{"compound": "Cr2SbAsO6", "space_group": "R3", "system": "transition: Curie", "method": "PBE force theorem", "paramagnetic Curie temperature θ_p (force theorem) [K]": -589, "force-theorem magnon bandwidth [meV]": 102}